* lucabindiite (KAs4O6Cl): G0W0@r2SCAN, before the exciton calculated G₀W₀ quasiparticle gap (excitonic effects neglected) 5.67 eV